RPBE//rev-vdW-DF2 gives CH₃CH(CH₃)OH on C₆H₆-precovered Mo(110) (1.7 C₆H₆/nm²) (slab area 1.75 × 10⁻¹⁴ cm² per cell) (remark: the same calculation in rev-vdW-DF2 missed its lab check on clean surfaces; the clean surface's cell may differ in width) a change in adsorption energy relative to the clean surface (positive = weaker binding) of 0.38 eV.